Task: estimate the DFT-PBE result for SiZn₂ (Fd3̄m).
Answer: density of states within about 0.2 eV of the Fermi energy 0.378 states/eV per atom

Task: estimate the DFT-PBEsol result for Al₅Ru (Amm2).
Answer: density of states within about 0.2 eV of the Fermi energy 0.377 states/eV per atom

Task: estimate the PBE+D3(BJ) result for CdZnSi (P-6m2).
Answer: density of states within about 0.2 eV of the Fermi energy 0.399 states/eV per atom

Q: What does DFT-PBE give for AsSiTa (P4/nmm)?
A: The density of states within about 0.2 eV of the Fermi energy is 0.251 states/eV per atom.

Task: estimate the DFT-PBE result for BiCu₄In (P6̄m2).
Answer: density of states within about 0.2 eV of the Fermi energy 0.331 states/eV per atom

Task: estimate the MS2 result for Hf₂Ni₂Sn (P4/mbm) (ε = +2.25% along [100], all other strain components zero).
Answer: density of states within about 0.2 eV of the Fermi energy 0.433 states/eV per atom

Task: estimate the rev-vdW-DF2 result for HfTa3Si4 (Pm).
Answer: density of states within about 0.2 eV of the Fermi energy 0.506 states/eV per atom

Q: What does DFT (LDA) give for InPbSi (P6₃/mmc)?
A: The density of states within about 0.2 eV of the Fermi energy is 0.401 states/eV per atom.

Q: What does DFT-PBEsol give for HfNi₂Si₂ (I4/mmm) (P = 9 GPa)?
A: The density of states within about 0.2 eV of the Fermi energy is 0.520 states/eV per atom.

Q: What does WC give for Co₂Ni₃Pd (P3m1)?
A: The density of states within about 0.2 eV of the Fermi energy is 1.208 states/eV per atom, the spin polarization P close to the Fermi level is -72.06 % and the maximum local spin moment is 1.800 μ_B.

Task: estimate the PW91 result for Sc2PCl3 (P4/mmm) (+3% uniaxial strain along [110]).
Answer: density of states within about 0.2 eV of the Fermi energy 0.371 states/eV per atom, total energy per atom referenced to zero strain 6.234 meV per atom and uniaxial normal stress (compression negative) 2.801 GPa

Task: estimate the DFT (r2SCAN) result for wolfram (W) (Im3̄m).
Answer: density of states within about 0.2 eV of the Fermi energy 0.385 states/eV per atom, Fermi-surface average of v_F 8.420 10⁵ m/s, isotropic shear modulus μ (Hill approximation) 159.2 GPa, E_VRH 408.2 GPa, elastic tensor component C11 543.1 GPa and elastic tensor component C12 196.8 GPa
Experiment gives it a shear modulus of 152 GPa (single crystal, same in all crystal directions), a Young's modulus of 410 GPa (wire), a C11 of 501 GPa (bcc) and a C12 of 198 GPa (bcc, single crystal, 298 K).